compound & symmetry & case & functional & remark & result \\
\hline
Al₄Sc₃Sn₄Y & Cm & - & HSE06 & - & N(E) within ~0.4 eV of E_F 0.332 states/eV per atom \\
FH₂Li₃ & P3̄m1 & - & HSE06 & - & calculated band-gap energy 5.45 eV \\
InPdSr & C2/m & - & PET-OMat-S (machine-learned potential) & - & ΔE_f -0.62 eV/atom \\
Cd₂MnS₃ & P6₃mc & - & HSE06 & not the ground state & lowest optical-branch frequency at the BZ center (negative for an imaginary mode) 27.84 cm⁻¹ \\
CaCuSe₃Y & Cmcm & - & r2SCAN & - & lowest optical-branch frequency at the BZ center (negative for an imaginary mode) 54.92 cm⁻¹ \\
Ga7P3AsSb3 & R3m & - & PBEsol & - & incompressibility 64 GPa \\
CSi₇ & Pmm2 & uniaxially strained by -1.2% along [010] & HSE06 & - & calculated band-gap energy 0.22 eV \\
Cu2InScO4 & C2/m & - & PET-OMAD-S (machine-learned potential) & - & G_H 36.08 GPa; VRH-averaged elastic modulus E 99.56 GPa; Hill-averaged Poisson ratio 0.380; longitudinal sound velocity v_l (polycrystalline) 5.792 km/s; shear sound speed (polycrystalline) 2.551 km/s; elastic Debye temperature θ_D 363.4 K \\